Simulation summary

ordered CrS1.5Se0.5 in P3m1 was studied in rev-vdW-DF2, where its ΔHf equals -0.73 eV/atom.
Within LDA, AuNiPd2 in P3m1 (remark: doubtful: it includes the strain energy of another functional's geometry) is found to have a ΔHf of 0.10 eV/atom.
CaSbS2F in P4/nmm was studied in r2SCAN+D3(BJ), where its ΔHf equals -1.98 eV/atom.
Within PET-MAD-S 1.6 (machine-learned potential), MgIn2Se2Te2 in C2 is found to have a ΔHf of -0.78 eV/atom.
Within PBEsol, VTiTaO6 in P4_2nm is found to have a ΔHf of -2.84 eV/atom.
Within r2SCAN-L, Cd2As2O7 in P-1 is found to have a ΔHf of -1.33 eV/atom.
Within LDA, Sn2Si2CGe3 in Cmm2 is found to have a ΔHf of 0.33 eV/atom.
W4Cr9 in R-3m was studied in rVV10 (remark: doubtful: it includes the strain energy of another functional's geometry), where its ΔHf equals 0.08 eV/atom.